crystal; symmetry; system; method; remark; result
Li2Pb; No. 63; -; MACE-MPA-0 (machine-learned potential); -; lowest optical phonon at the zone centre (negative if imaginary) 31.85 cm⁻¹
WO3; P-421m; -2.25% biaxial strain in the (100) plane; rVV10; doubtful: the cells may differ in a second way, such as a distortion that only some of them made, so their differences needn't come from the stated change; energy relative to the unstrained cell -0.780 meV/atom
YAgSeS; No. 156; 2 + 2 superlattice; r²SCAN; -; formation energy -1.50 eV/atom
Ga2Sb4N3As3; No. 25; on the lattice of Ga2Al4N3As3; r²SCAN; -; density of states within about 0.4 eV of the Fermi level 0.322 states/eV per atom
Ca2PtNiN; No. 123; -; PBEsol; -; density of states within about 0.4 eV of the Fermi level 0.388 states/eV per atom
Cs2GeCl5I; No. 107; -; r²SCAN; without LO-TO splitting; highest zone-center phonon frequency 298 cm-1
Ca2Cu2SiGe; No. 187; -; PBEsol; -; lowest optical phonon at the zone centre (negative if imaginary) 88.19 cm⁻¹
CaAu3Si; No. 107; -; r2SCAN+SOC; -; volume 20.0 Å³/atom